DFT results

We ran LDA on a neutral Al vacancy defect (v_Al) in Ga2AlSb3 (I-4m2, tetragonal) (30-atom supercell at -1% (001) epitaxial strain) (remark: doubtful) and found that its net spin moment of the cell is 0.000 μB and its largest spin moment on one atom is 0.000 μB.

When the (110) surface of HfZrO4 (I41/a) (3.6 Å film) is calculated with SevenNet-0 (machine-learned potential), the surface energy is 0.85 J/m2.

When the (001) WMo2Si6 surface (C222, orthorhombic) (19.7 Å thick film) is calculated with PBEsol, the surface energy is 2.22 J/m2.

We ran rSCAN on the (110) zincblende SiGe surface (film thickness: 9.8 Å, termination: H) and found that its calculated smallest direct gap is 1.305 eV.

We ran PBE+D3(BJ) on an atomically thin sheet of Mo2S2SeTe (Cm, monoclinic) (number of layers: 1) (remark: doubtful) and found that its electron affinity is 3.42 eV.

When SrZn2Ag (P4/mmm) is calculated with r²SCAN, the density of states within about 0.2 eV of the Fermi level is 0.509 states/eV per atom and the mean Fermi velocity is 5.654 10⁵ m/s.

When In replacing Zn (In_Zn) (site 1 of 2) in 4H-ZnS (P63mc, hexagonal) (1-in-16 replacement) is calculated with LDA (remark: doubtful: the moment doesn't fit the electron count, so bands are partly filled on this k-mesh), the net spin moment of the cell is 0.666 μB and the largest spin moment on one atom is 0.159 μB.

We ran PBE on the (001) Na4IrO4 surface (I4/m, tetragonal) (4.8 Å thick film) and found that its electron affinity is 2.82 eV.

We ran HSE03 on Te replacing Cl (Te_Cl) in a sheet of YLuCl6 (1-in-24 replacement) and found that its ionization potential is 7.07 eV.

We ran PBE on the (001) Ni3Ga2Sn2 surface (C2/m, monoclinic) (9.8 Å thick film) and found that its mean distance to the nearest neighbour is 2.458 Å, its distance between the film's outermost nuclei is 7.619 Å and its shortest distance between two atoms is 2.405 Å.

When the (11-20) MgSnN2 surface (P3m1, trigonal) (6.9 Å thick film) is calculated with HSE03, the ionization potential is 5.76 eV.

We ran PBEsol on Cu4Zn2HfTiSe8 (C2) and found that its calculated band gap is 0.73 eV.

We ran r²SCAN on a (11-20)-oriented film of TaN (thickness ≈ 7 Å, Nb substituted for the outermost Ta) and found that its work function is 4.08 eV.

We ran r²SCAN on C substituting for B in LaRu2Al2B (P4/mmm) (25% C) and found that its density of states within about 0.4 eV of the Fermi level is 0.357 states/eV per atom.

We ran MACE-MPA-0 (machine-learned potential) on Fe3Co2Ni (Cmmm, orthorhombic) (remark: doubtful: it relaxed to a cell whose proportions differ from the given one's by over 8%) and found that its lowest optical phonon at the zone centre (negative if imaginary) is 90.97 cm⁻¹.

We ran PBE on the (010) surface of NbVO5 (Cm) (9.2 Å film) and found that its electron affinity is 5.13 eV.